According to HSE06 hybrid DFT, a (010)-oriented orthorhombic AuIn₄PdSr₂ surface (Amm2) (4.6 Å thin film) has an average DOS within approximately ±0.2 eV of the Fermi level of 0.655 states/eV per atom.
At the HSE06 hybrid DFT level, a (010)-oriented monoclinic Ba₂Cu₂HfS₅ surface (C2/m) (7.8 Å thin film) shows an electron affinity of 2.5 eV.
According to DFT (PBEsol), Sr_La in tetragonal Ga₅LaPd (P4/mmm) (1 of 4 replaced) has an average DOS within approximately ±0.4 eV of the Fermi level of 0.404 states/eV per atom.
According to r2SCAN+rVV10, H_O (site 1 of 4) in orthorhombic O₇Sn₂Sr₃ (Cmcm) (1 of 28 replaced) has a substitution energy E_sub of 5.2 eV.
At the DFT (PBEsol) level, Hg_Ir⁰ in trigonal HgIr₂O₆ (P3̄1m) (27-atom supercell) shows an average DOS within approximately ±0.4 eV of the Fermi level of 0.698 states/eV per atom, a cell spin magnetic moment of 0.001 μ_B and a highest spin magnetic moment among all atomic sites of 0.000 μ_B.
According to r2SCAN+rVV10, a neutral O vacancy (next to 1 Os) in Ca2OsInO6 (P21/c) (40-atom cell, from the pure elements) (remark: not the ground state) has a formation energy of 4.9 eV.
According to r2SCAN meta-GGA, In_Zn (site 1 of 3) in tetragonal Ca₂PdSi₃Zn₄ (P4̄m2) (1 of 12 replaced) has a substitution energy E_sub of 0.7 eV.
According to MS1, V substituting for Ti (12-fold site) in Ti3B2 (P4/mbm) (1 in 18) has an average DOS within approximately ±0.4 eV of the Fermi level of 0.893 states/eV per atom.
According to r2SCAN+SOC, a (112̄0)-oriented rhombohedral C₂N₂TaTi₃ surface (R3̄m) (6.1 Å thin film) has a WF of 3.7 eV.
At the r2SCAN meta-GGA level, trigonal MoNbSi (P31m) shows an average DOS within approximately ±0.4 eV of the Fermi level of 0.388 states/eV per atom.
At the r2SCAN meta-GGA level, the (101) surface of K2SCl4Br2 (I4/m) (11.3 Å film) shows a calculated Eg of 2.1 eV.
At the r2SCAN+SOC level, the (100) surface of Rb2PtTe2 (Immm) (10.0 Å film) shows a surface energy per unit area of 0.7 J m⁻².